DFT results

With r²SCAN+rVV10, we obtain for the reaction B-C + HF → B-F + H-C of one molecule with one B-C bond in a-SiBCN (8 at.% H, Si$_{28}$B$_{24}$N$_{54}$C$_8$H$_{10}$ supercell) (at one 1.61 Å bond picked as typical, with the attacked B bonded to 2 N and 1 C, and the leaving C to 1 B and 3 Si at angles of 102°, 110° and 132° to the bond, in the product) (remark: the glass is a bond-switching model) an internuclear distance r between the attacked boron and the leaving carbon of 2.81 Å, an internuclear distance r between the attacked boron and the fluorine of the attacking molecule of 1.36 Å, a distance of the transferred hydrogen atom from the molecule's fluorine atom of 2.45 Å and a leaving C–transferred H separation of 1.09 Å.